Computed values

When K2HfSe3 (Cmc2_1, #36) is calculated with GGA-PBE, the volumetric mass density is 4.09 g/cm³, the E_hull (compound itself excluded from the hull) is -125 meV/atom and the energy of cohesion is 4.02 eV per atom.